With LDA, we obtain for a (001)-oriented slab of CoRuSi2 (about 9 Å thick, with Ni for the outermost Ru) a density of states N(E) averaged over approximately EF ± 0.2 eV of 0.684 states/eV per atom. Calculations on the Mo3NbW2 (010) surface (Cmm2) (4.5 Å film) with PBE yield a density of states N(E) averaged over approximately EF ± 0.2 eV of 1.089 states/eV per atom. With PBE, we obtain for the C54 Si2Ti (001) surface (Fddd) (12.8 Å film) a density of states N(E) averaged over approximately EF ± 0.2 eV of 0.584 states/eV per atom. With PBE, we obtain for the CaCdZn (010) surface (Ima2) (4.0 Å film) a density of states N(E) averaged over approximately EF ± 0.2 eV of 0.603 states/eV per atom. Calculations on the (110) surface of MnFeCo2 (P4mm) (5.1 Å film) with PBEsol (remark: doubtful) yield a density of states N(E) averaged over approximately EF ± 0.2 eV of 1.312 states/eV per atom and a spin polarisation in the vicinity of the Fermi level of -43.70 %. With PBEsol, we obtain for the NiPd (11-20) surface (R-3m) (6.6 Å film) a density of states N(E) averaged over approximately EF ± 0.2 eV of 1.615 states/eV per atom, a spin polarisation in the vicinity of the Fermi level of -75.82 % and a maximum spin magnetic moment on a single atom of 0.933 μ_B. Calculations on the C2MoSi (11-20) surface (P3m1) (7.7 Å film) with PBEsol yield a density of states N(E) averaged over approximately EF ± 0.2 eV of 0.478 states/eV per atom. Calculations on the fluorite-type NiSi2 (111) surface (6.2 Å film) with PBEsol yield a density of states N(E) averaged over approximately EF ± 0.2 eV of 0.431 states/eV per atom. With PBE, we obtain for a (001)-oriented slab of GeHfV (about 7 Å thick (on the ordered crystal's own axes), with As for the outermost Ge) a density of states N(E) averaged over approximately EF ± 0.2 eV of 0.661 states/eV per atom. With rev-vdW-DF2, we obtain for a nanosheet of B2CTe (R3m) (4 layers) a density of states N(E) averaged over approximately EF ± 0.2 eV of 0.228 states/eV per atom. With PBE, we obtain for a (111) film of Nb (about 10 Å thick, with W for the outermost Nb) a density of states N(E) averaged over approximately EF ± 0.2 eV of 1.109 states/eV per atom. With rVV10, we obtain for the N3NbTi2 (010) surface (Immm) (8.6 Å film) a density of states N(E) averaged over approximately EF ± 0.2 eV of 0.576 states/eV per atom.